Q: What does DFT (PBEsol) give for K₃H₂F (P3̄m1) (remark: without LO-TO splitting)?
A: The ω_max(Γ) is 794 cm⁻¹.